Simulation summary

Task: estimate the PW91 result for the (010) surface of Ta2O5 in Cmmm (13.0 Å thin film).
Answer: electron affinity (EA) 4.7 eV
As measured, Ta2O5 (phase not stated) has an electron affinity of 3.3 eV.